{"formula": "BiRhLi₂", "sg": "No. 216", "case": "(111) slab", "xc": "r2SCAN+rVV10", "surface energy γ [J/m²]": 0.85}
{"formula": "Ir₄Re", "sg": "No. 87", "case": "(301) slab", "xc": "r2SCAN meta-GGA", "work function Φ [eV]": 4.96}
{"formula": "SrTaN2", "sg": "P4/nmm", "xc": "r2SCAN meta-GGA", "enthalpy of formation [eV atom⁻¹]": -1.18}
{"formula": "ThIr2As", "sg": "P21/c", "xc": "r2SCAN meta-GGA", "mass density [g cm⁻³]": 14.59, "signed distance to the hull of all other phases (positive above) [meV atom⁻¹]": 86, "cohesive energy E_c [eV atom⁻¹]": 6.60, "total DOS at the Fermi energy [per eV per atom]": 0.36}
{"formula": "AuTa₂Ti", "sg": "No. 129", "xc": "r2SCAN meta-GGA", "compression modulus [GPa]": 177}
{"formula": "NaPO3", "sg": "P-1", "xc": "HSE06 hybrid DFT", "calculated E_g [eV]": 7.20}
{"formula": "Ag₃Y₃Ba₂NaTe₉", "sg": "No. 63", "case": "(130) slab", "xc": "r2SCAN meta-GGA", "surface energy γ [J/m²]": 0.38}
{"formula": "HfLu₃Cs₃O₈", "sg": "No. 176", "xc": "r2SCAN meta-GGA", "calculated direct gap E_g^dir [eV]": 3.36}
{"formula": "Mg2Ir2Zn", "sg": "Immm", "xc": "r2SCAN meta-GGA", "compression modulus [GPa]": 124}
{"formula": "Ca₂C₃", "sg": "No. 205", "xc": "r2SCAN+rVV10", "cell volume per atom [A^3/atom]": 16.4}
{"formula": "PtCuS₂", "sg": "No. 10", "xc": "r2SCAN meta-GGA", "net magnetic moment μ [Bohr magnetons per atom]": 0.00}
{"formula": "Ti₉Pt₂N₈", "sg": "No. 166", "xc": "r2SCAN meta-GGA", "net magnetic moment μ [Bohr magnetons per atom]": 0.00}